Simulation summary

compound; symmetry; system; theory; remark; result
CaMnO₃; Pnma; (100) slab, terminated by 2 O over Ca; r2SCAN+U; -; Mn magnetic moment (topmost sites, within atomic spheres) 2.33 Bohr magnetons
YMnRuGe₂; I4̄m2; (001) slab, terminated by half a layer of Y over Ge; r2SCAN; -; Mn magnetic moment (topmost sites, within atomic spheres) 3.35 Bohr magnetons
alpha-Sr₂VO₄; I4/mmm; (101) slab, terminated by half a layer of O over Sr; r2SCAN; -; V magnetic moment (topmost sites, within atomic spheres) 0.70 Bohr magnetons
BiRuO₄; C2/c; (111̄) slab, terminated by O over half a layer of Bi and O; r2SCAN; -; Ru magnetic moment (topmost sites, within atomic spheres) 1.23 Bohr magnetons
B2 TiCo; -; (111) slab, terminated by half a layer of Ti over Co; r2SCAN; -; Co magnetic moment (topmost sites, within atomic spheres) 0.92 Bohr magnetons
CsSmMnSe₃; Cmcm; (010) slab, terminated by Cs over 2 Se; r2SCAN+rVV10; 4f moments left out; Mn magnetic moment (topmost sites, within atomic spheres) 4.21 Bohr magnetons
CaFeOSe; Pnma; (013) slab, terminated by O over Fe; r2SCAN; -; Fe magnetic moment (topmost sites, within atomic spheres) 3.03 Bohr magnetons
GdCu₂Si₂; I4/mmm; (103) slab, terminated by Cu over Si; r2SCAN; -; Gd magnetic moment (topmost sites, within atomic spheres) 7.08 Bohr magnetons
V4SiSe4S4; F-43m; (110) surface, ending in half a plane of Se2S2 over V, V2SiSe2S2, V and Se2S2; r2SCAN; -; V magnetic moment (topmost sites, within atomic spheres) 0.96 Bohr magnetons
Fe₂NiPd; P4/mmm; (111) slab, terminated by Fe₂NiPd over Fe₂NiPd; r2SCAN; -; "Fe magnetic moment (topmost sites, within atomic spheres) 3.23 Bohr magnetons; Ni magnetic moment (topmost sites, within atomic spheres) 0.83 Bohr magnetons; Pd magnetic moment (topmost sites, within atomic spheres) 0.31 Bohr magnetons"
Cs₂MnSnTe₄; Fddd; (010) slab, terminated by 2 Te over Cs₂MnSn; r2SCAN+rVV10; -; Mn magnetic moment (topmost sites, within atomic spheres) 4.36 Bohr magnetons
AgB₂S₄O₁₆; P1̄; (100) slab, terminated by O over SO₂; r2SCAN; -; Ag magnetic moment (topmost sites, within atomic spheres) 0.52 Bohr magnetons
green phase BaY₂CuO₅; -; (001) slab, terminated by Cu over 2 O; r2SCAN; -; Cu magnetic moment (topmost sites, within atomic spheres) 0.44 Bohr magnetons
β-MnO₂; -; (100) slab, terminated by O over Mn; r2SCAN+U; -; Mn magnetic moment (topmost sites, within atomic spheres) 2.55 Bohr magnetons
Ba₂CuWO₆; I4/mmm; (101) slab, terminated by half a layer of Cu over BaO₂; r2SCAN; -; Cu magnetic moment (topmost sites, within atomic spheres) 0.54 Bohr magnetons
MnAu₂; I4/mmm; (110) slab, terminated by MnAu₂ over MnAu₂; r2SCAN; -; Mn magnetic moment (topmost sites, within atomic spheres) 4.33 Bohr magnetons
NiAlCr₄S₈; F4̄3m; (310) slab, terminated by NiCrS₂ (out of NiAlCr₂S₄) over half a layer of Cr₂S₄, AlCrS₂ (out of NiAlCr₂S₄) and Cr₂S₄; r2SCAN; -; "Ni magnetic moment (topmost sites, within atomic spheres) 0.80 Bohr magnetons; Cr magnetic moment (topmost sites, within atomic spheres) 2.72 Bohr magnetons"
YFe₄Ge₂; P4₂/mnm; (100) slab, terminated by Ge over Fe; r2SCAN; -; Fe magnetic moment (topmost sites, within atomic spheres) 2.81 Bohr magnetons
Mn₂Fe; C2/c; (001) slab, terminated by Mn₂Fe over Mn₂Fe; r2SCAN; -; "Mn magnetic moment (topmost sites, within atomic spheres) 3.76 Bohr magnetons; Fe magnetic moment (topmost sites, within atomic spheres) 2.73 Bohr magnetons"
FeRh₄Ge₂; R3̄m; (011̄2) slab, terminated by half a layer of Fe over 2 Rh; r2SCAN; -; "Fe magnetic moment (topmost sites, within atomic spheres) 3.36 Bohr magnetons; Rh magnetic moment (topmost sites, within atomic spheres) 0.35 Bohr magnetons"
PuIn₃; Pm3̄m; (110) slab, terminated by half a layer of PuIn over 2 In; r2SCAN; -; Pu magnetic moment (topmost sites, within atomic spheres) 5.49 Bohr magnetons
Co3Pt5; P4/mmm; (100) surface, ending in half a plane of Co2Pt2 over CoPt3; r2SCAN; -; "Co magnetic moment (topmost sites, within atomic spheres) 2.22 Bohr magnetons; Pt magnetic moment (topmost sites, within atomic spheres) 0.16 Bohr magnetons"
MnPt₄Zn₃; I4/mmm; (001) slab, terminated by half a layer of Zn over 2 Pt; r2SCAN; -; Mn magnetic moment (topmost sites, within atomic spheres) 4.03 Bohr magnetons
TmFe₂O₄; R3̄m; (101̄4) slab, terminated by O over FeO; r2SCAN; 4f moments left out; Fe magnetic moment (topmost sites, within atomic spheres) 3.65 Bohr magnetons